Calculated properties

[DFT-PBEsol] Y2IrGa3 in No. 8: mean distance from the Ir site to its 10 nearest neighbours = 2.879 Å